Computed values

| crystal | functional | remark | insulator density [g/cm3] | optical permittivity of the dielectric |
|---|---|---|---|---|
| amorphous Si0.9Ho0.1O1.95 gate dielectric on GaN | r2SCAN | a learned potential made the glass | 2.855 | 2.302 |